Simulation summary

crystal & space group & theory & result \\
\hline
Ba$_6$PdSb$_2$ & P-62m & r2SCAN+rVV10 & Bader partial charge averaged over Ba sites 1.00 e; Bader partial charge averaged over Pd sites -2.15 e; Bader partial charge averaged over Sb sites -1.92 e \\
MgSnZnZr & Pmmm & r2SCAN & density of states at the Fermi energy including spin-orbit interaction 0.29 per eV per atom \\
Ca$_3$Pd$_4$Si$_2$ & C2/m & r2SCAN & main component V$_{zz}$ of the EFG tensor at Si 2.17 ×10²¹ V/m²; η$_Q$(Si) 0.36 \\
Y2Co3Si5 & C2/c & r2SCAN & elastic tensor component C$_{46}$ -5.1 GPa \\